Within PBEsol, the (11-20) surface of Pb5SeTe4 (R-3m) (4.5 Å film) is found to have an average nearest-neighbor distance of 2.959 angstrom, a vertical distance between the film's topmost and bottommost nuclei of 2.536 angstrom and a minimum interatomic distance of 2.821 angstrom. A nanosheet of MnCo₂O₆ (C2/m) (2 layers thick) was studied in PBE+D3(BJ), where its average nearest-neighbor distance equals 1.883 angstrom, its height difference Δz between the highest and lowest atoms equals 6.463 angstrom and its mean interlayer distance equals 4.521 angstrom. the (112̄0) ordered Sc₀.₅In₀.₅N surface (R3̄m) (4.9 Å thick film) was studied in PBEsol, where its average nearest-neighbor distance equals 2.181 angstrom, its vertical distance between the film's topmost and bottommost nuclei equals 3.274 angstrom and its minimum interatomic distance equals 2.083 angstrom. the (101̄0) CdMnTe₂ surface (P3̄m1) (14.7 Å thick film) was studied in PBE (remark: not the ground state), where its average nearest-neighbor distance equals 2.907 angstrom, its vertical distance between the film's topmost and bottommost nuclei equals 13.58 angstrom and its minimum interatomic distance equals 2.804 angstrom.